Pb2TiRuO6 [Pmm2], +1.6% biaxial strain in the (001) plane, other dimensions held | PBE | net magnetization: 0.1 μB per atom
B2 AlFe, +2.4% biaxial strain in the (001) plane, other dimensions held | LDA | net magnetization: 0.4 μB per atom